Computed values

r²SCAN+rVV10 gives a gain peak (mostly the bend of CH bonded to two C and Ru) in the infrared difference spectrum (after less before, reacting groups only, field normal to the surface, 20 cm-1 line width) of the step Si-H* + RuCp2 → Si-Ru(C5H5)* + CpH on dimerized Si(100) slab (2×1 reconstruction, one terminal H per dimer atom) (computational cell 1.2 nm² in area) (remark: the product may have lower forms) a harmonic normal-mode frequency of 1006 cm^-1.
RPBE//r²SCAN+rVV10 gives the removal of one surface atom as AlF3(g) on AlN(10-10), with one F on each top Al and one H on each top N, after replacing 2.2 N per nm² by 3 F each (periodic surface cell, 0.93 nm² in area) (remark: not checked against measurements; a rebuilt layer, which a real surface needn't reach; an upper bound) an energy of removal at the most favourable site found, using surface ligands where any are needed of 0.92 eV.